DFT results

At the r²SCAN level, gamma-HZr shows a theoretical density of 5.84 g/cm^3, an energy above the convex hull of competing phases of -11 meV/atom, a cohesive energy of 4.50 eV atom⁻¹ and a total DOS at the Fermi energy of 0.43 per eV per atom. At the r²SCAN level, AlB$_{2}$BiO$_{6}$ [C2] (remark: without LO-TO splitting) shows a highest phonon wavenumber at q = 0 (without LO–TO splitting) of 1449 cm⁻¹. According to r²SCAN, AgGaGeSe$_{4}$ [I$\bar{4}$] has an energy above the convex hull of competing phases of 36 meV/atom and a cohesive energy of 3.23 eV atom⁻¹. According to GGA-PBE, Au$_{3}$Ba$_{2}$Cs [P$\bar{3}$m1] has a V/N of 34.4 Å3/atom.